Calculated properties

* SnPb$_3$Te$_4$ (#123), +2.4% biaxial strain in the (001) plane, other dimensions held: AM05 (remark: doubtful) strain-induced change in total energy 14.23 meV atom⁻¹
* Sb$_2$Se$_2$Te, 2D sheet, +0.75% uniaxial strain in its plane, at right angles to a shortest lattice vector: PET-MAD-S 1.6 (machine-learned potential) strain-induced change in total energy 0.306 meV atom⁻¹, uniaxial membrane stress (negative in compression) 0.415 N/m
* ordered Ge$_{0.5}$Si$_{2.5}$N$_4$ (#166), +1.6% biaxial strain in the (0001) plane: SevenNet-0+D3(BJ) (machine-learned potential) strain-induced change in total energy 10.67 meV atom⁻¹, average in-plane normal stress (+ tensile, − compressive) 11.93 GPa
* GeSi$_5$ (#51), -2.4% uniaxial strain along [010], other dimensions held: Tersoff (force field) strain-induced change in total energy 6.575 meV atom⁻¹, applied uniaxial stress (σ > 0 for tension) -4.324 GPa
* BaCaO₆Sn₂ (P4/mmm, no. 123), -2.4% biaxial strain in the (001) plane, other dimensions held: MACE-MPA-0 (machine-learned potential) strain-induced change in total energy 19.24 meV atom⁻¹, average in-plane normal stress (+ tensile, − compressive) -9.798 GPa
* ZrSnO$_3$ (#160), +1% biaxial strain in the (0001) plane: r2SCAN meta-GGA strain-induced change in total energy 2.570 meV atom⁻¹, average in-plane normal stress (+ tensile, − compressive) 2.791 GPa
* CdMgHF$_3$ (#63), +0.5% biaxial strain in the (001) plane: PET-OMat-S (machine-learned potential) strain-induced change in total energy 0.204 meV atom⁻¹, average in-plane normal stress (+ tensile, − compressive) 0.511 GPa
* GaAlPSb (R3m), +2% biaxial strain in the (0001) plane, other dimensions held: MACE-MPA-0 (machine-learned potential) strain-induced change in total energy 9.152 meV atom⁻¹, average in-plane normal stress (+ tensile, − compressive) 2.830 GPa
* In$_5$N$_2$Sb$_3$ (#119), -0.8% biaxial strain in the (001) plane: PET-OMat-S (machine-learned potential) strain-induced change in total energy 0.728 meV atom⁻¹, average in-plane normal stress (+ tensile, − compressive) -0.536 GPa
* AuIn2 (Fm-3m), -1% biaxial strain in the (001) plane: MACE-MPA-0 (machine-learned potential) strain-induced change in total energy 1.128 meV atom⁻¹, average in-plane normal stress (+ tensile, − compressive) -0.728 GPa
* HgZnCl4, sheet, +3% uniaxial strain in its plane, at right angles to a shortest lattice vector: DFT (PBE) strain-induced change in total energy 1.150 meV atom⁻¹, uniaxial membrane stress (negative in compression) 0.300 N/m
* Co$_3$RuGe$_2$Si$_2$ (#8), -1% biaxial strain in the (001) plane: MACE-MPA-0 (machine-learned potential) strain-induced change in total energy 2.035 meV atom⁻¹, average in-plane normal stress (+ tensile, − compressive) -2.410 GPa
* FeB-type MnB, -1% uniaxial strain along [100]: PET-OMat-S (machine-learned potential) strain-induced change in total energy 0.798 meV atom⁻¹, applied uniaxial stress (σ > 0 for tension) -3.080 GPa
* GaNbO4 (Pmc21), +2.25% shear strain between [100] and [010]: SevenNet-0 (machine-learned potential) strain-induced change in total energy 1.006 meV atom⁻¹, shearing stress 0.833 GPa
* ordered Sc$_{0.75}$Al$_{0.25}$N (#123), +2.4% uniaxial strain along [110]: BLYP strain-induced change in total energy 4.991 meV atom⁻¹, applied uniaxial stress (σ > 0 for tension) 5.848 GPa
* gamma-GaSe (R3m), -1% biaxial strain in the (0001) plane: optB88-vdW strain-induced change in total energy 1.562 meV atom⁻¹, average in-plane normal stress (+ tensile, − compressive) -0.917 GPa
* SnZnCu$_2$S$_4$ (#82), +1.5% uniaxial strain along [001]: DFT (PBEsol) strain-induced change in total energy 0.675 meV atom⁻¹, applied uniaxial stress (σ > 0 for tension) 0.802 GPa
* rock-salt ZnO (Fm-3m), +1% biaxial strain in the (001) plane, other dimensions held: PET-MAD-S 1.6+D3(BJ) (machine-learned potential) strain-induced change in total energy 2.364 meV atom⁻¹, average in-plane normal stress (+ tensile, − compressive) 3.813 GPa
* ordered Ge$_{0.125}$Si$_{0.875}$ (#160), -0.75% biaxial strain in the (0001) plane: MACE-MPA-0 (machine-learned potential) strain-induced change in total energy 1.414 meV atom⁻¹, average in-plane normal stress (+ tensile, − compressive) -1.471 GPa
* tetragonal perovskite TiBaO$_3$, +1.5% biaxial strain in the (001) plane: PET-MAD-S 1.6 (machine-learned potential) strain-induced change in total energy 5.175 meV atom⁻¹, average in-plane normal stress (+ tensile, − compressive) 4.227 GPa
* Co$_6$NbTi (#123), +0.75% biaxial strain in the (001) plane: PET-OMat-S (machine-learned potential) strain-induced change in total energy 1.017 meV atom⁻¹, average in-plane normal stress (+ tensile, − compressive) 1.820 GPa
* β-SnTe, +2% biaxial strain in the (001) plane: MACE-MPA-0 (machine-learned potential) strain-induced change in total energy 8.024 meV atom⁻¹, average in-plane normal stress (+ tensile, − compressive) 1.881 GPa
* GeSi$_2$O$_6$ (#21), +1.2% biaxial strain in the (001) plane: DFT (PBE) strain-induced change in total energy 1.543 meV atom⁻¹, average in-plane normal stress (+ tensile, − compressive) 1.384 GPa
* calcite-type GaBO3 (R-3c), +2.4% biaxial strain in the (0001) plane: DFT (PBEsol) (remark: doubtful: two programs disagree under PBEsol) strain-induced change in total energy 14.31 meV atom⁻¹
* β-SnSe, +1% biaxial strain in the (010) plane: rev-vdW-DF2 strain-induced change in total energy 1.942 meV atom⁻¹, average in-plane normal stress (+ tensile, − compressive) 1.169 GPa
* fluorite-type MgF$_2$, -3% uniaxial strain along [110]: PET-OMAD-S (machine-learned potential) strain-induced change in total energy 1.245 meV atom⁻¹, applied uniaxial stress (σ > 0 for tension) -1.420 GPa
* ordered SnS$_{0.75}$Se$_{1.25}$ (#8), +2% biaxial strain in the (100) plane: PBE+D3(BJ) strain-induced change in total energy 6.987 meV atom⁻¹, average in-plane normal stress (+ tensile, − compressive) 2.209 GPa
* cubic BaZrO3 (Pm-3m), +1.2% biaxial strain in the (110) plane: PET-MAD-S 1.6+D3(BJ) (machine-learned potential) strain-induced change in total energy 4.126 meV atom⁻¹, average in-plane normal stress (+ tensile, − compressive) 3.638 GPa
* ZnNiLa$_2$Sb$_4$ (#115), -2.4% biaxial strain in the (110) plane: SevenNet-0 (machine-learned potential) strain-induced change in total energy 8.881 meV atom⁻¹, average in-plane normal stress (+ tensile, − compressive) -2.431 GPa
* AlN (#225), +2% uniaxial strain along [111]: SevenNet-l3i5 (machine-learned potential) strain-induced change in total energy 6.240 meV atom⁻¹, applied uniaxial stress (σ > 0 for tension) 11.88 GPa
* HfTi3O8 (C2/m), -2% biaxial strain in the (100) plane: PET-MAD-S 1.6 (machine-learned potential) strain-induced change in total energy 8.581 meV atom⁻¹, average in-plane normal stress (+ tensile, − compressive) -6.304 GPa
* Sn$_2$Cu$_3$Ag$_3$ (#6), +3% biaxial strain in the (001) plane, other dimensions held: PET-OMAD-S (machine-learned potential) strain-induced change in total energy 17.99 meV atom⁻¹, average in-plane normal stress (+ tensile, − compressive) 5.432 GPa